Computed values

[WC] Mg3CdSn2O8 (Pm) (remark: doubtful: it includes the strain energy of another functional's geometry): energy of mixing from Cd2SnO4 and Mg2SnO4 in the Pbam structure = 19.72 meV/atom